Relaxed structures from a DFT study of atomic Cl adsorbed on Si-terminated Mo3Si(110) precovered with 3.0 CO per nm²

They can include metastable forms and reference structures, such as a clean host or a free molecule. Learned potentials proposed many of the starting structures, and made any amorphous part.

A slab (C4ClMo48O4Si24), relaxed in rev-vdW-DF2 with the first 32 atoms held:
81
Lattice="11.9807 0 0 -3.9936 11.2955 0 0 0 22.5" pbc="T T F"
Si 5.99 0 6
Si 9.984 1.412 6
Si 1.997 2.824 6
Si 5.99 4.236 6
Si -1.997 5.648 6
Si 1.997 7.06 6
Si 5.99 8.472 6
Si -1.997 9.884 6
Mo 0.499 0.706 6.865
Mo 3.494 0.706 6.865
Mo -0.499 3.53 6.865
Mo 8.486 3.53 6.865
Mo 4.493 6.354 6.865
Mo 7.488 6.354 6.865
Mo 0.499 9.178 6.865
Mo 3.494 9.178 6.865
Mo 7.987 0.706 7.729
Mo 5.99 2.118 7.729
Mo 3.994 3.53 7.729
Mo 1.997 4.942 7.729
Mo 0 6.354 7.729
Mo -1.997 7.766 7.729
Mo 7.987 9.178 7.729
Mo 5.99 10.589 7.729
Mo 1.498 2.118 8.594
Mo 10.483 2.118 8.594
Mo 6.489 4.942 8.594
Mo 9.485 4.942 8.594
Mo 2.496 7.766 8.594
Mo 5.491 7.766 8.594
Mo -1.498 10.589 8.594
Mo 1.498 10.589 8.594
Si 3.989 1.419 9.431
Si 7.982 2.834 9.428
Si 0.002 4.225 9.436
Si 3.993 5.657 9.435
Si 7.992 7.048 9.423
Si 0.009 8.47 9.446
Si 3.982 9.883 9.43
Si -3.985 11.289 9.434
Mo 9.432 0.61 10.321
Mo 6.516 0.812 10.319
Mo 5.393 3.478 10.315
Mo 2.539 3.608 10.319
Mo 1.459 6.277 10.318
Mo -1.394 6.401 10.311
Mo -2.523 9.077 10.33
Mo 6.547 9.27 10.31
Mo 1.997 0.697 11.125
Mo -0.011 2.09 11.147
Mo 9.976 3.505 11.148
Mo 7.985 4.933 11.146
Mo 5.99 6.369 11.143
Mo 4.009 7.792 11.15
Mo 2.005 9.194 11.166
Mo 0.007 10.6 11.156
Mo 8.396 7.623 12.002
Mo 7.55 2.21 12.072
Mo 4.444 10.524 12.12
Mo 7.562 10.703 12.112
Mo 0.403 4.791 12.234
Mo 3.594 5.098 12.237
Mo 4.395 1.988 12.268
Mo -0.423 7.895 12.29
Si 6.055 0.064 12.689
Si 9.931 1.342 12.695
Si 2.04 2.876 12.658
Si 5.948 4.152 12.662
Si -1.956 5.726 12.659
Si 1.946 7.006 12.663
Si 6.056 8.552 12.695
Si -1.975 9.857 12.707
C 4.486 1.987 14.293
C 0.388 4.763 14.259
C 3.612 5.116 14.262
C -0.576 7.883 14.303
Cl -3.051 10.542 14.502
O 4.514 1.972 15.447
O 0.365 4.734 15.413
O 3.636 5.142 15.417
O -0.642 7.901 15.456

A slab (C4ClMo48O4Si24), relaxed in rev-vdW-DF2 with the first 32 atoms held:
81
Lattice="11.9807 0 0 -3.9936 11.2955 0 0 0 22.5" pbc="T T F"
Si 5.99 0 6
Si 9.984 1.412 6
Si 1.997 2.824 6
Si 5.99 4.236 6
Si -1.997 5.648 6
Si 1.997 7.06 6
Si 5.99 8.472 6
Si -1.997 9.884 6
Mo 0.499 0.706 6.865
Mo 3.494 0.706 6.865
Mo -0.499 3.53 6.865
Mo 8.486 3.53 6.865
Mo 4.493 6.354 6.865
Mo 7.488 6.354 6.865
Mo 0.499 9.178 6.865
Mo 3.494 9.178 6.865
Mo 7.987 0.706 7.729
Mo 5.99 2.118 7.729
Mo 3.994 3.53 7.729
Mo 1.997 4.942 7.729
Mo 0 6.354 7.729
Mo -1.997 7.766 7.729
Mo 7.987 9.178 7.729
Mo 5.99 10.589 7.729
Mo 1.498 2.118 8.594
Mo 10.483 2.118 8.594
Mo 6.489 4.942 8.594
Mo 9.485 4.942 8.594
Mo 2.496 7.766 8.594
Mo 5.491 7.766 8.594
Mo -1.498 10.589 8.594
Mo 1.498 10.589 8.594
Si 3.99 1.41 9.424
Si 7.989 2.82 9.426
Si -0.008 4.241 9.434
Si 3.995 5.659 9.438
Si 7.99 7.053 9.43
Si 0.004 8.482 9.439
Si 3.993 9.873 9.432
Si -3.989 11.291 9.453
Mo 9.425 0.626 10.324
Mo 6.552 0.792 10.307
Mo 5.451 3.431 10.317
Mo 2.523 3.642 10.311
Mo 1.403 6.306 10.314
Mo -1.447 6.432 10.318
Mo -2.517 9.084 10.323
Mo 6.578 9.239 10.318
Mo 2.003 0.725 11.119
Mo -0.001 2.122 11.147
Mo 7.976 4.92 11.143
Mo 9.975 3.518 11.152
Mo 5.986 6.339 11.152
Mo 3.998 7.761 11.155
Mo 2.006 9.189 11.15
Mo 0.012 10.614 11.155
Mo 4.424 2.036 12.073
Mo 3.556 5.023 12.082
Mo 4.435 10.482 12.069
Mo 7.563 10.737 12.13
Mo 8.384 7.598 12.212
Mo -0.404 7.925 12.25
Mo 7.579 2.24 12.271
Mo 0.405 4.814 12.262
Si 6.061 0.086 12.67
Si 9.948 1.349 12.694
Si 2.051 2.876 12.678
Si 5.932 4.177 12.69
Si -1.946 5.705 12.656
Si 1.96 6.975 12.667
Si 6.038 8.556 12.681
Si -2 9.853 12.684
C 8.334 7.506 14.23
C 7.51 2.169 14.297
C 0.511 4.811 14.285
C -0.418 7.939 14.269
Cl -3.072 10.667 14.46
O 0.546 4.797 15.44
O 8.29 7.422 15.381
O -0.419 7.974 15.424
O 7.487 2.154 15.452

A slab (C4ClMo48O4Si24), relaxed in rev-vdW-DF2 with the first 32 atoms held:
81
Lattice="11.9807 0 0 -3.9936 11.2955 0 0 0 22.5" pbc="T T F"
Si 5.99 0 6
Si 9.984 1.412 6
Si 1.997 2.824 6
Si 5.99 4.236 6
Si -1.997 5.648 6
Si 1.997 7.06 6
Si 5.99 8.472 6
Si -1.997 9.884 6
Mo 0.499 0.706 6.865
Mo 3.494 0.706 6.865
Mo -0.499 3.53 6.865
Mo 8.486 3.53 6.865
Mo 4.493 6.354 6.865
Mo 7.488 6.354 6.865
Mo 0.499 9.178 6.865
Mo 3.494 9.178 6.865
Mo 7.987 0.706 7.729
Mo 5.99 2.118 7.729
Mo 3.994 3.53 7.729
Mo 1.997 4.942 7.729
Mo 0 6.354 7.729
Mo -1.997 7.766 7.729
Mo 7.987 9.178 7.729
Mo 5.99 10.589 7.729
Mo 1.498 2.118 8.594
Mo 10.483 2.118 8.594
Mo 6.489 4.942 8.594
Mo 9.485 4.942 8.594
Mo 2.496 7.766 8.594
Mo 5.491 7.766 8.594
Mo -1.498 10.589 8.594
Mo 1.498 10.589 8.594
Si 4.004 1.402 9.425
Si 7.991 2.82 9.43
Si -0.012 4.237 9.427
Si 3.998 5.656 9.433
Si 7.976 7.062 9.43
Si 0.001 8.479 9.438
Si 3.998 9.876 9.44
Si -3.991 11.293 9.451
Mo 9.431 0.631 10.321
Mo 6.581 0.757 10.313
Mo 5.458 3.426 10.318
Mo 2.56 3.627 10.307
Mo 1.409 6.293 10.317
Mo -1.474 6.463 10.308
Mo -2.528 9.094 10.322
Mo 6.54 9.257 10.328
Mo 2.016 0.728 11.114
Mo 0.013 2.133 11.141
Mo 7.978 4.935 11.141
Mo 9.984 3.54 11.153
Mo 5.971 6.33 11.154
Mo 3.979 7.747 11.157
Mo 1.996 9.171 11.157
Mo 0.012 10.601 11.166
Mo 4.433 2.024 12.072
Mo 0.437 4.855 12.067
Mo 3.522 4.986 12.133
Mo 7.59 10.761 12.1
Mo 7.588 2.261 12.246
Mo 8.373 7.613 12.213
Mo -0.413 7.913 12.275
Mo 4.414 10.449 12.27
Si 6.052 0.088 12.676
Si 9.943 1.341 12.67
Si 2.044 2.881 12.68
Si 5.925 4.179 12.685
Si -1.925 5.721 12.658
Si 1.96 6.983 12.69
Si 6.027 8.517 12.667
Si -2.007 9.847 12.692
C 8.362 7.52 14.232
C 7.498 2.289 14.273
C -0.386 7.84 14.295
C 4.508 10.483 14.293
Cl -3.118 10.69 14.445
O 7.472 2.317 15.427
O 8.346 7.439 15.384
O 4.543 10.492 15.448
O -0.367 7.837 15.45

A slab (C4ClMo48O4Si24), relaxed in rev-vdW-DF2 with the first 32 atoms held:
81
Lattice="11.9807 0 0 -3.9936 11.2955 0 0 0 22.5" pbc="T T F"
Si 5.99 0 6
Si 9.984 1.412 6
Si 1.997 2.824 6
Si 5.99 4.236 6
Si -1.997 5.648 6
Si 1.997 7.06 6
Si 5.99 8.472 6
Si -1.997 9.884 6
Mo 0.499 0.706 6.865
Mo 3.494 0.706 6.865
Mo -0.499 3.53 6.865
Mo 8.486 3.53 6.865
Mo 4.493 6.354 6.865
Mo 7.488 6.354 6.865
Mo 0.499 9.178 6.865
Mo 3.494 9.178 6.865
Mo 7.987 0.706 7.729
Mo 5.99 2.118 7.729
Mo 3.994 3.53 7.729
Mo 1.997 4.942 7.729
Mo 0 6.354 7.729
Mo -1.997 7.766 7.729
Mo 7.987 9.178 7.729
Mo 5.99 10.589 7.729
Mo 1.498 2.118 8.594
Mo 10.483 2.118 8.594
Mo 6.489 4.942 8.594
Mo 9.485 4.942 8.594
Mo 2.496 7.766 8.594
Mo 5.491 7.766 8.594
Mo -1.498 10.589 8.594
Mo 1.498 10.589 8.594
Si 11.973 0.008 9.437
Si 3.992 1.403 9.43
Si 7.997 2.82 9.437
Si -0.001 4.235 9.445
Si 4.009 5.645 9.431
Si 7.98 7.055 9.43
Si -0.007 8.486 9.431
Si 3.991 9.88 9.438
Mo 9.43 0.628 10.329
Mo 6.515 0.797 10.315
Mo 5.475 3.42 10.308
Mo 2.586 3.589 10.311
Mo 1.444 6.278 10.316
Mo -1.471 6.458 10.311
Mo -2.594 9.126 10.308
Mo 6.567 9.231 10.315
Mo 3.98 7.755 11.139
Mo 1.991 9.161 11.138
Mo 1.993 0.708 11.154
Mo 0.011 2.127 11.158
Mo 9.989 3.542 11.158
Mo 7.991 4.939 11.154
Mo 5.984 6.339 11.156
Mo -0.011 10.579 11.156
Mo 4.405 10.464 12.044
Mo 0.477 4.91 12.082
Mo 3.546 5.026 12.057
Mo -0.436 7.843 12.056
Mo 4.392 1.98 12.243
Mo 8.391 7.623 12.242
Mo 7.586 2.228 12.269
Mo 7.56 10.718 12.27
Si 6.052 0.054 12.668
Si 9.955 1.37 12.677
Si 2.026 2.912 12.688
Si 5.925 4.156 12.664
Si -1.922 5.704 12.687
Si 6.021 8.547 12.668
Si -2.049 9.795 12.664
Si 1.978 7.032 12.807
C 4.338 2.021 14.271
C 7.597 2.139 14.295
C 8.45 7.581 14.27
C 7.475 10.692 14.295
Cl 2.26 7.444 14.865
O 4.303 2.018 15.425
O 7.607 2.119 15.45
O 8.461 7.543 15.424
O 7.454 10.691 15.45
